Computed values

| Crystal | Symmetry | Method | Remark | Result |
|---|---|---|---|---|
| strontium orthotellurate | P2$_1$/c | r2SCAN | - | elastic constant (C44) 55.8 GPa; elastic constant (C55) 47.7 GPa; elastic constant (C66) 66.2 GPa; elastic constant (C15) -1.4 GPa; elastic constant (C25) 14.9 GPa; elastic constant (C35) -17.3 GPa |
| Sr2Pt4Zn5 | Fmmm | r2SCAN | - | absorption of a small sphere in water (400 to 700 nm) 23 μm²/μm³; absorption of a small sphere in water (700 to 1350 nm) 4.5 μm²/μm³ |
| SrVGe3 | P63/mmc | r2SCAN | With all its spins parallel, the crystal lies 6.0 meV per spin above this order in r2SCAN, which is far less than in the model. So its spins don't follow the model, and none of these values can be relied on | Curie Weiss temperature -270 K |
| Sc$_4$Mg$_3$Ru | P4/mmm | r2SCAN | - | states at the Fermi level 0.54 per eV per atom |
| MgTaIrZn | F$\bar{4}$3m | r2SCAN | - | energy of formation -0.38 eV/atom |
| K$_2$GaTiCl$_6$ | P$\bar{1}$ | r2SCAN+U+rVV10 shifted to the HSE06 gap | - | onset of direct absorption at 1 per μm 3.14 eV; theoretical onset above band gap 0.40 eV; onset of direct absorption at 10 per μm 3.27 eV; direct absorption at 589 nm 0.00 per μm; efficiency of an ideal solar cell 0.5 μm thick by direct absorption 3.7 % |
| Mg$_2$Al | Cmcm | r2SCAN | - | colour CIELAB (L*) 95; colour CIELAB (a*) 0.00; colour CIELAB (b*) 0.00; colour CIELAB (C*) 0.00 |
| NaPaOSe$_2$ | Cmcm | r2SCAN shifted to the HSE06 gap | - | theoretical onset above band gap 0.02 eV; onset of direct absorption at 10 per μm 2.01 eV; direct absorption at 589 nm 16 per μm; efficiency of an ideal solar cell 0.5 μm thick by direct absorption 27.7 % |
| TaNbVRu | F$\bar{4}$3m | r2SCAN | - | nearest neighbours (Nb–Ru) 2.73 Å; nearest neighbours (Nb–V) 2.73 Å; nearest neighbours (Ta–V) 2.73 Å |
| Zr$_5$RuSb$_3$ | P6$_3$/mcm | r2SCAN | - | states at the Fermi level per eV per atom of its element (Zr 4d) 1.22; states at the Fermi level per eV per atom of its element (Ru 4d) 0.90; states at the Fermi level per eV per atom of its element (Sb 5s) 0.023; states at the Fermi level per eV per atom of its element (Sb 5p) 0.21 |
| C$_{10}$H$_{10}$F$_3$NO$_7$ | P$\bar{1}$ | r2SCAN+rVV10 | - | nearest neighbours (H–O) 1.00 Å; nearest neighbours (H–N) 1.02 Å; nearest neighbours (C–H) 1.08 Å; nearest neighbours (C–O) 1.21 Å; nearest neighbours (C–F) 1.33 Å |
| Au3Ga | Cmcm | r2SCAN | - | colour CIELAB (L*) 88; colour CIELAB (a*) -1; colour CIELAB (b*) 2; colour CIELAB (C*) 2 |
| LaAu$_2$AlSn | P4/nmm | r2SCAN | - | theoretical band gap 0.00 eV |
| CuGaSeS | Cc | r2SCAN | - | field gradient Vzz (Cu) 1.84 ×10²¹ V/m²; field gradient's asymmetry (Cu) 0.62; quadrupole coupling size (Cu) 9.78 MHz; highest NQR line (Cu) 5.19 MHz; field gradient Vzz (Ga) -0.50 ×10²¹ V/m²; field gradient's asymmetry (Ga) 0.33 |
| La2Pd4Si3P | P4mm | r2SCAN | - | permittivity at 633 nm (ε1) 0.27; permittivity at 633 nm (ε2) 11 |
| Y$_6$CuSb$_2$ | P$\bar{6}$2m | r2SCAN+rVV10 | metallic, and in good metals electrons carry most of the heat | bulk over shear modulus 1.72; longitudinal sound speed 4.47 km/s; transverse sound speed 2.56 km/s; mean sound speed 2.84 km/s; Debye temperature 282 K; minimum lattice thermal conductivity 0.59 W/(m K) |